First-principles data

We ran WC on Au1 Pd2 Pt1 (space group P4/mmm) (+1% biaxial strain in the (001) plane) and found that its density of states within about 0.2 eV of the Fermi level is 1.524 states/eV per atom and its mean Fermi velocity is 2.624 10⁵ m/s.